DFT results

GGA-PBEsol predicts that As1 Sb3 Se3 [R3m] has a lowest optical phonon at the zone centre (negative if imaginary) of 36.48 cm⁻¹.
r²SCAN predicts that Mo3 S3 Se5 W1 [P3m1] ([0001], [1-100] shear strain component = +3%) has a calculated smallest direct gap of 0.540 eV.
GGA-PBE predicts that Ge1 Ta1 [I4_1md] has a bulk modulus of 158 GPa.
GGA-PBE gives a sheet of CoClBr (remark: doubtful) an electron affinity of 5.49 eV.